DFT results

SevenNet-l3i5 (machine-learned potential) predicts that RuCoSi in P4/nmm, no. 129 has a bulk modulus K of 153 GPa. PET-OMAD-S (machine-learned potential) gives Ag6SbPS6 in R3, no. 146 a bulk modulus K of 31 GPa.